Simulation summary

a NbInS2(11-20) slab (P-6m2, hexagonal) (6.6 Å slab) was studied in DFT-r2SCAN, where its density of states within about 0.2 eV of the Fermi level equals 0.340 states/eV per atom.

Within r2SCAN+rVV10, a perovskite LuGaO3(001) slab (10.3 Å slab) is found to have a computed smallest direct gap of 3.188 eV.

Se_Br (site 2 of 2) in Cs5HBr4 (Fmmm, orthorhombic) (1 of 12 replaced) was studied in DFT-r2SCAN (remark: doubtful: the run may have ended in a false, metastable or unconverged electronic or spin state), where its computed widest gap near the Fermi level equals 3.110 eV.

Within DFT-PBEsol, CrAs2 (Cmc2_1, orthorhombic) is found to have a shear modulus (Hill average) of 96.02 GPa, a Young's modulus (Hill average) of 236.7 GPa, a Poisson's ratio (Hill average) of 0.232, a longitudinal speed of sound in a polycrystal of 6.064 km/s, a transverse speed of sound in a polycrystal of 3.580 km/s and an elastic Debye temperature of 479.8 K.

Neutral V_P (3-fold site) in CrNiP (P-62m, hexagonal) (27-atom supercell) was studied in DFT-HSE06, where its density of states within about 0.4 eV of the Fermi level equals 0.280 states/eV per atom, its spin polarisation near the Fermi level equals 27.50 %, its net spin moment of the cell equals 28.55 μB and its largest spin moment on one atom equals 3.289 μB.

an Y6FeSn2(10-10) slab (P-62m, hexagonal) (20.9 Å slab) was studied in vdW-DF2, where its magnetic moment equals 0.03 μB per atom.

Within PET-OMAD-S (machine-learned potential), Sc4InGa2N7 (I4mm, tetragonal) is found to have a formation energy of -1.17 eV per atom.

Within HSE12, a (11-20) film of LaY4Al2 (about 8 Å thick (on the ordered crystal's own axes), with Cd for the outermost Al) is found to have a work function of 3.34 eV.

an Al5PAsSb3(010) slab (Imm2, orthorhombic) (4.2 Å slab) was studied in SOGGA, where its ionization energy equals 4.89 eV.

Within DFT-HSE06, Y10FeNiTe8 (P4/m) is found to have a formation energy of -1.20 eV per atom.

an InAlSb2(11-20) slab (R3m, rhombohedral) (4.5 Å slab) was studied in PBEsol+D3, where its electron affinity equals 3.59 eV.

Within DFT-HSE06, BaSr2SnN (P2/m, monoclinic) is found to have a density of states within about 0.4 eV of the Fermi level of 0.829 states/eV per atom.

Within DFT-PBEsol, a BaMgPt2Al(100) slab (I-4m2, tetragonal) (6.4 Å slab) is found to have a density of states within about 0.2 eV of the Fermi level of 0.458 states/eV per atom.

Within DFT-PBEsol, Pt_Zr in scheelite-type ZrGeO4 (1 of 4 replaced) is found to have a substitution energy of 11.07 eV.

a Zr6Al2P(10-10) slab (P-62m, hexagonal) (6.5 Å slab) was studied in DFT-PBEsol, where its density of states within about 0.2 eV of the Fermi level equals 1.354 states/eV per atom.

Sr2Pd4Zn3Al (P-4m2, tetragonal) was studied in optB88-vdW, where its density of states within about 0.4 eV of the Fermi level equals 0.415 states/eV per atom.

Ca2PdIn8 (P4/mmm, tetragonal) was studied in DFT-PBEsol, where its density of states within about 0.4 eV of the Fermi level equals 0.433 states/eV per atom, its shear modulus (Hill average) equals 25.67 GPa, its Young's modulus (Hill average) equals 66.18 GPa, its elastic constant C11 equals 84.18 GPa, its elastic constant C12 equals 32.96 GPa and its elastic constant C13 equals 38.78 GPa.

Within DFT-HSE06, a BaLaAgS3(010) slab (P2_1/m, monoclinic) (4.2 Å slab) is found to have a computed smallest direct gap of 3.133 eV.

Within DFT-HSE06, a neutral Br vacancy in Ba4SbSe2Br (I4/mmm) (32-atom cell, from the pure elements) (remark: doubtful: it includes the strain energy of another functional's geometry) is found to have a formation energy of 4.22 eV.

Neutral V_La (next to 1 Ag and 1 O) in La4Ag2O (I4/mmm, tetragonal) (pure-element reservoirs, 35-atom supercell) was studied in DFT-PBEsol, where its formation energy equals 1.89 eV.

Within DFT-PBEsol, Eu_La in delafossite LaCuO2 (R-3m, rhombohedral) (6.25% Eu substitution) is found to have a net spin moment of the cell of 6 μB and a largest spin moment on one atom of 6.177 μB.

an In2PAs(010) slab (Pmc2_1, orthorhombic) (14.6 Å slab) was studied in DFT-r2SCAN, where its electron affinity equals 4.18 eV.

BaSrO2 (P-6m2, hexagonal) was studied in r2SCAN+D3(BJ) (remark: doubtful: it includes the strain energy of another functional's geometry), where its formation energy equals -2.91 eV per atom.

Within DFT-r2SCAN, neutral N_C in Hf4CN3 (C2/m, monoclinic) (pure-element reservoirs, 48-atom supercell) is found to have a formation energy of -1.41 eV.

Within DFT-HSE06, a TiRhCu(110) slab (I4mm, tetragonal) (6.7 Å slab) is found to have a computed band gap of 0.00 eV.

As substituting for Se (site 7 of 8) in TaMo3Se8 (Pm) (12.5% As) was studied in HSE06+D3(BJ) (remark: doubtful: the average over energy may be far from the value at the Fermi level itself, and can even change the other way), where its density of states within about 0.4 eV of the Fermi level equals 0.245 states/eV per atom.

Within LAK, Sr4Nb3SbO14 (Cm, monoclinic) (remark: doubtful: it includes the strain energy of another functional's geometry) is found to have an energy of mixing from Sr2Nb2O7 and Sr2Sb2O7 in the Cmc21 structure of -4.550 meV/atom.

Te_S (site 2 of 3) in TiS3 (P2_1/m, monoclinic) (1 of 24 replaced) was studied in PBE0-1/3, where its computed widest gap near the Fermi level equals 2.355 eV and its computed gap between filled and empty levels equals 2.355 eV. In the lab, undoped TiS3 (P21/m) shows a band gap of 1.3 eV.

a HfCrAl4(001) slab (Pmma, orthorhombic) (19.7 Å slab) was studied in DFT-HSE06 (remark: doubtful: it includes the strain energy of another functional's geometry), where its surface energy equals 0.82 J/m².

Within DFT-PBEsol, Ca2MgPAs (Cmc21) is found to have a bulk modulus of 50 GPa.

Within DFT-PBEsol, a TiMn2Pt3(010) slab (Cmmm, orthorhombic) (11.8 Å slab) (remark: not the ground state) is found to have a mean distance to the nearest neighbour of 2.645 Å, a distance between the film's outermost nuclei of 10.27 Å and a shortest distance between two atoms of 2.612 Å.

Within DFT (LDA), PuOsB4 (Cmmm, orthorhombic) (remark: not the ground state) is found to have a density of states within about 0.4 eV of the Fermi level of 0.876 states/eV per atom, a spin polarisation near the Fermi level of 70.59 % and a largest spin moment on one atom of 4.014 μB.